crystal & system & functional & remark & result \\
\hline
Be on Ta's site in amorphous Ir45Ta55 & mean over sites & RPBE on r2SCAN geometries & not checked against measurements; a learned potential made the glass; only 2 sites gave a value; sites were chosen for an easy hop of the host's atom & impurity–vacancy binding energy with a neighboring V_Ta (positive values mean attraction) -0.83 eV; migration energy for exchange with a neighbouring Ta vacancy 0.44 eV \\
antimony in place of an tantalum atom in amorphous Ir45Ta55 & unweighted average over sites & PBEsol on r2SCAN geometries & not checked against measurements; a learned potential made the glass; only 2 sites gave a value; sites were chosen for an easy hop of the host's atom & impurity–vacancy binding energy with a neighboring V_Ta (positive values mean attraction) 0.48 eV; migration energy for exchange with a neighbouring Ta vacancy 0.06 eV \\
Bi on Ta's site in amorphous Ta4N5 & mean over sites & r2SCAN & not checked against measurements; a learned potential made the glass; some hops differ from the host atom's; only 2 sites gave a value; sites were chosen for an easy hop of the host's atom & impurity–vacancy binding energy with a neighboring V_Ta (positive values mean attraction) -0.07 eV; difference in vacancy-mediated diffusion activation energy from Ta self-diffusion, taken as barrier difference less vacancy binding energy 0.02 eV \\
bismuth in place of an tantalum atom in amorphous Ta50Si20N30 & unweighted average over sites & r2SCAN & not checked against measurements; a learned potential made the glass; some hops differ from the host atom's; sites were chosen for an easy hop of the host's atom & impurity–vacancy binding energy with a neighboring V_Ta (positive values mean attraction) 1.13 eV \\